Calculations on the transition state of the gas-phase ligand exchange Mo(N(CH3)2)4 + AlH3 → MoH(N(CH3)2)3 + AlH2(N(CH3)2) (singlet path, step 1 of 2) with ωB97X-D3(BJ) yield a distance between the Mo and N atoms whose bond is broken in the reaction of 1.93 Å, a Mo–N Mayer BO (bond cleaved in the reaction) of 0.95, a distance between the Al and H atoms whose bond is broken in the reaction of 1.58 Å, an Al–H Mayer BO (bond cleaved in the reaction) of 0.93, a separation of the molybdenum and hydrogen atoms between which the reaction forms a bond of 4.25 Å and a Mo–H Mayer BO (bond made in the reaction) of 0.00. Calculations on the product complex of the gas-phase reaction Mo(N(CH3)2)4 + Si(NH2)4 → Mo(NHSi(NH2)3)(N(CH3)2)3 + HN(CH3)2 (singlet; second reactant: a molecular model of an amino group; surface modeled: silicon nitride) with ωB97X-D3(BJ) yield a distance between the Mo and N atoms whose bond is broken in the reaction of 4.00 Å, a Mo–N Mayer BO (bond cleaved in the reaction) of 0.02, a distance between the H and N atoms whose bond is broken in the reaction of 3.16 Å, a H–N Mayer BO (bond cleaved in the reaction) of 0.00, a separation of the molybdenum and nitrogen atoms between which the reaction forms a bond of 2.02 Å and a Mo–N Mayer BO (bond made in the reaction) of 0.81.